Calculated properties

crystal & space group & case & functional & remark & result \\
\hline
orthorhombic MnFePtNi & Cmmm, orthorhombic & - & LDA & doubtful & net magnetic moment μ 0.82 μ_B/atom \\
Ga4TeSeS2 & Pm & - & GW (G0W0 from PBE) & - & theoretical direct band gap 2.321 eV \\
monoclinic Sn4AsF4Cl & Cm, monoclinic & - & LDA & - & mean atomic volume 19.4 A^3/atom \\
orthorhombic hafnium silicate & Cmmm, orthorhombic & +2.4% biaxial strain in the (001) plane, other dimensions held & LDA & - & theoretical direct band gap 1.545 eV \\